Simulation summary

[r2SCAN meta-GGA] KLuMg6Se2S6 in #166, temperature: 300: lattice thermal conductivity along c at 300 K by the Boltzmann equation in r2SCAN = 2.23 W/(m K)
[r2SCAN meta-GGA] Nb6AlSn in Pm-3: shear modulus = 45 GPa, Young's modulus = 124 GPa
[r2SCAN meta-GGA] praseodymium nickel phosphide (PrNi5P2) in #71, (103) surface, treated as non-magnetic: work function = 4.19 eV
[r2SCAN+U] Ba2La4CuPtO10 in Cmmm (remark: the magnetic order is undecided): largest atomic moment = 0.63 μB, magnetisation = 0.04 T, lead of parallel spins over the best other order = 0.0 meV per magnetic atom